compound & space group & functional & remark & formation energy [eV/atom] & expt. \\
\hline
triclinic KSbSe₂ & P-1 & MS2 & it relaxed far from the starting structure & -0.74 & - \\
cubic BaF₂ & - & BEEF-vdW, with its ensemble's spread & - & -4.07 & formation enthalpy -288.9 kcal/mol (298 K) \\
trigonal CaZn₂P₂ & P-3m1 & r²SCAN0 & - & -0.90 & - \\
A15 Zr3Au & Pm-3n & revPBE+D3 & - & -0.39 & - \\
orthorhombic RbY(TeO₃)₂ & Pnma & PBEsol & - & -1.93 & - \\
cubic Cu₃CdTi₄O₁₂ & Im-3 & LDA & - & -2.36 & - \\
orthorhombic Ni₃B & Pnma & optB86b-vdW & - & -0.26 & formation enthalpy -88.9 kJ/mol (orthorhombic, 298 K) \\
chalcopyrite AgFeSe₂ & - & revPBE & - & -0.18 & - \\
monoclinic KCu₄AsS₄ & P2₁ & r²SCANh & - & -0.51 & - \\
calcite-type NiCO₃ & - & B3LYP & - & -1.50 & formation enthalpy -664 kJ/mol \\
monoclinic AuCl₃ & P2₁/c & PET-MAD (a learned potential that was trained on r²SCAN), at its own relaxed structure and not DFT's & - & -0.40 & formation enthalpy -0.307 eV/atom (298 K) \\
monoclinic Na₇Co₂O₆ & C2/c & PBE & - & -1.25 & - \\
monoclinic CuMnO₂ & C2/m & r²SCAN+D3 & - & -1.51 & - \\
orthorhombic K₄Nb₂S₁₁ & Pca2₁ & B3LYP & - & -1.08 & - \\
rhombohedral InF₃ & R-3c & r²SCAN+D4 & - & -2.82 & formation enthalpy -1189.9 kJ/mol (298 K) \\
rutile MnF₂ & - & optB86b-vdW & - & -2.44 & formation enthalpy -190 kcal/mol (298 K) \\